With PBE (five facets), we obtain for Ir3Nb in the L1_2 structure at niobium richness 0.15 an average E_surf of 2.74 J/m², a work-function spread across facets of 183 meV and a mean surface stress of 2.59 N/m.
With r²SCAN, we obtain for Ga6CuNiLa2 in P4mm, no. 99 a theoretical density of 7.19 g/cc, a formation energy ΔE_cp relative to the most competing phases of -2 meV atom⁻¹, a cohesive energy of 3.98 eV atom⁻¹ and a DOS at E_F of 0.37 per eV per atom.